DFT results

## transition state 1 of aqueous Si-Ge bond cleavage in Si(GeH₃)₂(OH)-GeH₃, modelling SiGe, by HF₂⁻ as the attacking anion with NH₄⁺ as the cation, 3 further explicit waters, etchant at 1 mol/L, its parts already together, associative path; at this point: Si-F forms
B3LYP-D4/C-PCM results
Si(central)–Ge(leaving) bond length: 2.450 Å
magnitude of the imaginary vibrational frequency: 108 cm⁻¹
length of the forming Si–F bond: 2.188 Å
entering group–reaction centre–leaving group angle: 180 deg